DFT results

compound  case  functional  remark  mean energy of the second-lowest minority-spin Ce f level in the conduction band (above the valence band edge) [eV]  bottom of the second-lowest minority-spin Ce f level in the conduction band (above the valence band edge) [eV]  top of the second-lowest minority-spin Ce f level in the conduction band (above the valence band edge) [eV]  filling of the second-lowest minority-spin Ce f level in the conduction band [%]  share on Ce of the second-lowest minority-spin Ce f level in the conduction band [%]
InGaZnO4 (R3m) with Ce on 25% of the Ga sites (3.1×10²¹ cm⁻³)  crystal with Ga and Zn in separate layers, periodic array of neutral dopants, at the undoped r2SCAN lattice, no spin-orbit coupling  LAK on r2SCAN geometries  not checked against measurements; dopant states pin the Fermi level, so the carrier count is an estimate  4.83  4.26  7.60  0.0  86